Q: What does HSE06 ΔSCF on r2SCAN+rVV10 geometries give for a surface Hf atom (bonded to 6 O, and to O of the adsorbate; 1.6 Å below the adsorbate-free surface's top heavy atom; one of 2 alike) beside the adsorbed product of the step O-H* + Ti(OiPr)4 → O-Ti(OiPr)3* + iPrOH on hydroxylated (-111) surface of monoclinic HfO2 with 2.3 terminal and 2.3 bridging OH groups per nm² (surface coverage 0.76 nm⁻²) (remark: its lab check passed, but had no case like this; its calibration, in a metal, may not carry over; the product may have lower forms; less sure for a transition metal in a compound)?
A: The core-level Hf 4f7/2 binding energy (from the vacuum level of the adsorbate-free surface, calibrated to one measured line) is 21.44 eV.